Calculated properties

gas-phase dissociation MoEtCl4 → MoCl4 + C2H5 by r2SCAN-D4//ωB97X-D3(BJ) (remark: not checked against measurements) => ΔE_diss(0 K) 0.88 eV